1. AuY2Si2 (100) surface [P4/mbm], 13.6 Å thin film: DFT (LDA) (remark: doubtful: it includes the strain energy of another functional's geometry) surface energy γ 1.67 J/m²
2. AlGaP2 (100) surface [C2/m], 19.3 Å thin film: r²SCAN+D4 surface energy γ 0.60 J/m²